DFT results

Calculations on Ag2ZnSnS4 [I-42m] (+3.6% shear strain between [110] and [001]) with DFT-PBEsol (remark: doubtful: the gap is so narrow that the bands may be crossed or inverted) yield a calculated band gap of 0.1 eV.
Calculations on anatase-type SnO2 [I41/amd] (on the lattice of ZrO2) with DFT-HSE06 yield a calculated band gap of 2.8 eV. Experimentally, SnO2 (P42/mnm) has a band gap of 3.5 eV (n-type electrode).
Calculations on HfTiVN<sub>3</sub> [#164] (P-3m1 order with 33% unlike pairs) with DFT-r2SCAN yield a calculated band gap of 0.0 eV.
With HSE06@PBE, we obtain for GeSi<sub>2</sub>N<sub>4</sub> [#6] (+1.12% shear strain between [001] and [010]) a calculated band gap of 5.2 eV.